Calculated properties

At the r2SCAN level, Cu4GaVO8 [I-4m2] (remark: doubtful) shows a cell volume per atom of 11 Å^3/atom. At the PBE level, Fe2Ni3Ag3 [P4mm] shows a cell volume per atom of 14 Å^3/atom. According to PBEsol, chalcopyrite CuGaTe2 [I-42d] has a cell volume per atom of 27 Å^3/atom. According to PBEsol, SnTi2N2O [I4mm] has a cell volume per atom of 13 Å^3/atom.